[MACE-MPA-0 (machine-learned potential)] ordered In0.5AlGa0.5Se3 (space group R3, No. 146): B0 = 63 GPa
[DFT (PBEsol)] Cu2 Ga1 O4 Sc1 (space group P-3m1, No. 164): B0 = 154 GPa
[PET-OMat-S+D3(BJ) (machine-learned potential)] ordered Ti0.5Zr0.5SSe (space group P3m1, No. 156): B0 = 40 GPa
[PET-OMat-S (machine-learned potential)] B2 ruthenium monosilicide: B0 = 249 GPa